DFT results

At the ωB97X-D3(BJ) level, gaseous SbCl2(NiPr2)⁺ (doublet, cation of: dichloro(diisopropylamido)antimony) (remark: the ion is at best metastable) shows a r(Sb-Cl) (center to ligand) of 2.295 angstrom, a Sb-N internuclear distance of 2.153 angstrom, a Cl–Sb–Cl valence angle of 98 deg, a θ_min(Cl–Sb–N) of 90 deg and a widest Cl–Sb–N angle of 91 deg.